Computed values

t-HfO2, strontium substituting for hafnium, dopant-favourable growth limit, (Δμ_Sr, Δμ_Hf) = (-5.86, -9.07) eV with respect to the elements by r2SCAN with HSE06 band edges (remark: not checked against measurements) → formation energy at the VBM for charge state -2 6.51 eV, energy of defect formation with the Fermi level at the gap centre 0.15 eV
TaC (space group Fm-3m), under [110] uniaxial tensile stress by r2SCAN (remark: past the first instability in r2SCAN) → transverse strain along [001] at 10% tensile strain -1.4 %, transverse strain along [001] at 12.5% tensile strain -1.8 %, transverse strain along [001] at 15% tensile strain -2.2 %, transverse strain along [001] at 17.5% tensile strain -2.7 %, transverse strain along [001] at 20% tensile strain -3.2 %, transverse strain along [001] at 22.5% tensile strain -3.6 %
a free-standing (001) film of 6 cation layers cut from monoclinic (P21/c) ZrO2, 2×1 cell, bare, doped with 1 Nb for Zr and 1 N for O per 54 Å² cell, dopants in the middle layers by r2SCAN+rVV10 (remark: not checked against measurements) → average effective coordination number (ECN) of niobium atoms 5.4, ⟨d_bond⟩ of Nb 2.023 angstrom, average atoms-in-molecules (AIM) charge on niobium 2.72 e, average number of cations coordinated to N 4, ⟨d_bond⟩ of N 2.190 angstrom, average atoms-in-molecules (AIM) charge on nitrogen -1.55 e
extra Pb atom in organosilicate glass (SiCOH) with CH2 as a quarter of its bridges, in the 0 charge state, mean over the most stable site of each cell by r2SCAN (remark: this method missed its lab check; the glass is a bond-switching model) → d_NN of Pb 1.86 angstrom